DFT results

r2SCAN + SOC run on Bi4O5I2 (P21) finished: valence spin splitting = 15 meV, conduction spin splitting = 62 meV, conduction spin splitting coefficient α = 0.57 eV Å
r2SCAN shifted to the HSE06 gap run on Na2Sc2PaS6 (C2/m, monoclinic) finished: refractive index at 589 nm (at 5° from a) = 2.04, refractive index at 589 nm (along b) = 2.10, refractive index at 589 nm (nearly perpendicular to the ab plane) = 2.15
r2SCAN meta-GGA run on CaPtAuAl2 (P4/nmm, tetragonal) finished: colour CIELAB (L*) = 88, colour CIELAB (a*) = 1, colour CIELAB (b*) = 4, colour CIELAB (C*) = 4
r2SCAN meta-GGA run on VMoNi (P4/nmm) finished: mean interband ε2 from 800 to 2500 nm = 48